Simulation summary

formula	symmetry	system	theory	remark	defect formation energy [eV]
Sc2InGaN4	R-3m	neutral N vacancy (next to 3 Ga and 3 Sc), 32-atom cell, from the pure elements	LDA	doubtful: it includes the strain energy of another functional's geometry	3.7
ordered W₀.₅Mo₀.₅Se₂	P6̄m2, No. 187	neutral interstitial oxygen atom (Oᵢ), 24-atom supercell, referenced to the pure elements	PBE	doubtful: it includes the strain energy of another functional's geometry	1.4
SnTiSe₄	P3̄m1, No. 164	neutral interstitial titanium (Tiᵢ), 24-atom supercell, referenced to the pure elements	LDA	doubtful: it includes the strain energy of another functional's geometry	-2.0
HgMg₂SeTe₂	I4̄m2, No. 119	neutral mercury on the magnesium site (Hg(Mg)), biaxial ε∥ = +2.4%, (001) plane in the ordered lattice's basis, cell size 30 atoms, μi at pure-element values	PBE	doubtful: it includes the strain energy of another functional's geometry	1.8
Ti₂SrBaO₆	R3m, No. 160	neutral vacancy on the titanium sublattice (V(Ti)) (site 1 of 2), 30-atom supercell, referenced to the pure elements	AM05	doubtful: it includes the strain energy of another functional's geometry	14.9
Mo₂WSi₆	C222, No. 21	neutral vacancy on the molybdenum sublattice (V(Mo)), 36-atom supercell, referenced to the pure elements	PBE	doubtful: it includes the strain energy of another functional's geometry	2.8
Ga6AlAs6Sb	P1	neutral Sb-on-Ga antisite (site 3 of 6), 28-atom cell, from the pure elements	PBE	doubtful: it includes the strain energy of another functional's geometry	2.4
InGaAlSb3	P3m1	neutral Sb interstitial, 24-atom cell, from the pure elements	PBEsol	doubtful	2.2
CaSO₄	F4̄3m, No. 216	neutral vacancy on the oxygen sublattice (V(O)), 24-atom supercell, referenced to the pure elements	PW91	doubtful: it includes the strain energy of another functional's geometry	3.1
CoMnNa₂As₂	P4̄m2, No. 115	neutral vacancy on the cobalt sublattice (V(Co)), 24-atom supercell, referenced to the pure elements	PBE	doubtful	0.6
chalcopyrite MgSiP2	I-42d	neutral P vacancy, 32-atom cell, from the pure elements	r2SCAN	doubtful: it includes the strain energy of another functional's geometry	3.3
NiRuGe₄	R3̄m, No. 166	neutral vacancy on the ruthenium sublattice (V(Ru)), 24-atom supercell, referenced to the pure elements	vdW-DF-C09	doubtful: it includes the strain energy of another functional's geometry	0.5